DFT results

| Formula | Space group | Theory | Mean free path of electrons at 300 K in r2SCAN [nm] |
|---|---|---|---|
| Ca3HgN | Pm-3m | phonons alone in r2SCAN, at 300 K | 7.8 |
| YbCdPb | P-62m, #189 | phonons alone in r2SCAN, at 300 K | 10.4 |
| Zr2Al3 | Fdd2, #43 | phonons alone in r2SCAN, at 300 K | 6.0 |
| YRu2As2 | I4/mmm | phonons alone in r2SCAN, at 300 K | 5.7 |
| Li2MgCd | Fm-3m, #225 | phonons alone in r2SCAN, at 300 K | 12.8 |
| Sc6OsBi2 | P-62m | phonons alone in r2SCAN, at 300 K | 1.4 |
| TlCu4S3 | P4/mmm, #123 | phonons alone in r2SCAN, at 300 K | 3.1 |
| MgRh2Al | Fm-3m, #225 | phonons alone in r2SCAN, at 300 K | 40.9 |